{"formula": "As1 I1 Mg2", "sg": "#160", "case": "under biaxial strain of +3% in the (0001) plane", "xc": "PET-OMAD-S (machine-learned potential)", "atomic volume [Å^3/atom]": 32.4}
{"formula": "ScTaO4", "sg": "P21", "case": "on the lattice of YTaO4", "xc": "hybrid DFT (HSE06)", "calculated minimum direct energy gap [eV]": 4.904}
{"formula": "ordered In₀.₅Al₀.₅N", "sg": "#160", "xc": "PBE+D3", "effective mass of electrons [m0]": 0.12}
{"formula": "hcp Zn", "sg": "#194", "case": "under uniaxial strain of +2% in the [0001] direction", "xc": "PET-OMat-S (machine-learned potential)", "remark": "doubtful: it relaxed to a cell whose proportions differ from the given one's by over 8%", "energy difference ΔE with respect to the unstrained lattice [meV per atom]": 0.229, "longitudinal stress in uniaxial tension (+) or compression (−) [GPa]": 0.254}